DFT results

Compound; Symmetry; Case; Method; Average distance from Si to its 2 nearest neighbors [Å]
Y2Si3Ge3; Amm2, #38; 1:1 superlattice; r²SCAN; 2.514